Calculated properties

| Formula | Symmetry | System | Functional | Result |
|---|---|---|---|---|
| Mo2W2K3O12 | P4/mmm | - | r2SCAN | net magnetic moment 0.00 μB/atom |
| Hf4ZrO10 | R-3m | - | r2SCAN | formation energy -3.71 eV/atom |
| CoO2H2 | C2/m | - | r2SCAN | largest atomic moment 2.59 μB; magnetisation 0.00 T; lead of parallel spins over the best other order -1 meV per magnetic atom |
| V2AgS4 | I41/amd | double counting: fixed, kelvin: 600 | PBEsol+DMFT at 600 K with a fixed double counting, paramagnetic | paramagnet's gap by DMFT 0.0 eV; mass enhancement by DMFT 2.8; electronic heat capacity coefficient γ by DMFT, per formula unit 62.7 mJ/(mol K²); paramagnet's largest lasting local moment along one axis by DMFT 1.5 μB; largest instantaneous local moment along one axis by DMFT 2.17 μB |
| Zr6NiTe2 | P-62m | - | PBE | density 7.44 g/cm³; energy above competing phases -44 meV/atom; cohesive energy 5.79 eV/atom; states at Fermi level 0.56 per eV per atom |
| RbPbBiFe2S6 | C2/m | - | r2SCAN linear response, mean field | mean-field Néel temperature by linear response 1250 K |
| NiAg2F6 | P21/c | - | r2SCAN | formation energy -1.61 eV/atom |
| Sr3P2S8 | P-3 | - | r2SCAN | density 3.09 g/cm³; energy above competing phases 59 meV/atom; cohesive energy 4.12 eV/atom |